First-principles data

Task: estimate the r²SCAN+rVV10 result for K₂CaYbP₂ (P-4m2, tetragonal).
Answer: m_e* (∥ ab) 0.68 m0 and m_e*[001] 0.58 m0

Task: estimate the r²SCAN result for LiNpSe₂ (R-3m, rhombohedral).
Answer: size of the spin moment per neptunium atom with spin-orbit interaction included 3.60 μ_B and total spin mag. moment incl. SO coupling 3.88 μB per formula unit

Q: What does r²SCAN give for Pr₃Sb₅O₁₂ (I-43m, cubic)?
A: The number of 5d electrons per praseodymium atom in filled states is 1.2, the Pr 5d-band center vs. VBM (occupied states) is -3.14 eV, the number of 5s electrons per antimony atom in filled states is 1.5, the Sb 5s-band center vs. VBM (occupied states) is -6.03 eV, the number of 5p electrons per antimony atom in filled states is 1.6 and the Sb 5p-band center vs. VBM (occupied states) is -3.21 eV.

Q: What does r²SCAN give for Ti₂V₂C₃ (C2/m, monoclinic)?
A: The (ρλ)_max (worst transport axis) is 25.5 ×10⁻¹⁶ Ω m².

Task: estimate the r²SCAN result for Ga2(HPO3)3 (P63/m).
Answer: compression modulus 35 GPa

Q: What does r²SCAN give for Fe2Ir (Cmcm)?
A: The number of 3d electrons per iron atom in filled states is 6.6, the centre of gravity of the occupied Fe 3d states with respect to the Fermi energy is -3.17 eV, the number of 5d electrons per iridium atom in filled states is 8.1 and the centre of gravity of the occupied Ir 5d states with respect to the Fermi energy is -3.36 eV.

Q: What does r²SCAN give for Chevrel LiMo₆S₈?
A: The wavelength of the dip in reflectivity is 570 nm and the reflectance at the dip is 38 %.

Task: estimate the r²SCAN result for Ca₃AgO₄ (Cmmm, orthorhombic).
Answer: magnetic moment per atom 0.00 Bohr magnetons per atom